adsorbate-free Ru (0001) facet, surface Ru atom (bonded to 9 Ru, and to Si of the adsorbate; level with the adsorbate-free surface's top heavy atom) beside the adsorbed product of the step SiMe3(NMe2) → SiMe3* + NMe2*, θ = 0.99 nm⁻² by r2SCAN on r2SCAN+rVV10 geometries (remark: the product may have lower forms) -> Ru Bader charge (ground state) -0.25 e, QTAIM charge of Ru in the presence of the core hole, including the hole's charge -0.52 e